Calculated properties

When an O atom (bonded to 3 Ga at 1.87 to 1.95 Å) (the highest in coupling of 3 such) in Ga$_2$O$_3$ with an amorphous structure (no defects, quench #1) is calculated with LAK on r2SCAN geometries (remark: such values missed their lab check; a learned potential made the glass), the oxygen-17 quadrupolar coupling C_Q is 6.15 MHz.